According to DFT-LDA, a sheet of In2SeS in P63mc (3 layers) (remark: doubtful) has a conduction band minimum below the vacuum level of 5.56 eV.
At the optB86b-vdW level, the (001) surface of B27 FeB (8.0 Å film) shows a density of states within about 0.2 eV of the Fermi energy of 0.687 states/eV per atom, a spin polarization near the Fermi level of -37.25 % and a largest atomic spin magnetic moment of 1.956 μB.